Calculated properties

free-standing ZrO2 slab (parent phase: polar orthorhombic Pca21, orientation: (011), cation layers: 8), polar c axis, coverage of 1 NH3 per 38 Å² on each face; r²SCAN+rVV10 (remark: not checked against measurements; it may have no barrier to the lower form; only metastable); avg. bond length (cation layer no. 1 from the +P surface) 2.108 angstrom; avg. bond length (cation layer no. 2 from the +P surface) 2.157 angstrom; avg. bond length (cation layer no. 3 from the +P surface) 2.125 angstrom; avg. bond length (cation layer no. 4 from the +P surface) 2.133 angstrom; avg. bond length (cation layer no. 5 from the +P surface) 2.127 angstrom; avg. bond length (cation layer no. 6 from the +P surface) 2.135 angstrom
free-standing HfO2 slab (parent phase: polar orthorhombic Pca21, orientation: (101), cation layers: 8), c-axis polarization, per 36 Å² cell: 1 extra F⁻ on the positive side, 1 F in place of O on the negative side; r²SCAN+rVV10 (remark: not checked against measurements); avg. bond length (cation layer no. 1 from the +P surface) 2.061 angstrom; avg. bond length (cation layer no. 2 from the +P surface) 2.153 angstrom; avg. bond length (cation layer no. 3 from the +P surface) 2.141 angstrom; avg. bond length (cation layer no. 4 from the +P surface) 2.132 angstrom; avg. bond length (cation layer no. 5 from the +P surface) 2.129 angstrom; avg. bond length (cation layer no. 6 from the +P surface) 2.129 angstrom
free-standing Hf0.5Zr0.5O2 slab (parent phase: polar orthorhombic Pca21, orientation: (100), cation layers: 6), polarization along c, alternating Hf/Zr cation planes, 1×2 cell, bare surfaces; r²SCAN+rVV10 (remark: not checked against measurements); avg. bond length (cation layer no. 1 from the +P surface) 2.052 angstrom; avg. bond length (cation layer no. 2 from the +P surface) 2.113 angstrom; avg. bond length (cation layer no. 3 from the +P surface) 2.127 angstrom; avg. bond length (cation layer no. 4 from the +P surface) 2.128 angstrom; avg. bond length (cation layer no. 5 from the +P surface) 2.115 angstrom; avg. bond length (cation layer no. 6 from the +P surface) 2.050 angstrom